YGaAl3N5 (Imm2) by HSE06+BSE -> lowest direct exciton binding energy 0.353 eV, refractive index at 589 nm including excitonic effects 2.353
tetragonal beryllium zinc oxide BeZnO2 (No. 122), (100)-plane biaxial strain: +0.5% by PET-OMAD-S+D3(BJ) (machine-learned potential) -> atomic volume 8.8 Å³ per atom
monoclinic Cd6TeS5 (No. 8) by PBEsol+D3 -> ΔE_f -0.51 eV per atom
rhombohedral Pd-Pt-Bi compound PdPt2Bi2 (No. 166), (0001)-plane biaxial strain: +2% by SevenNet-0 (machine-learned potential) (remark: without LO-TO splitting) -> ω_max(Γ) 137 cm-1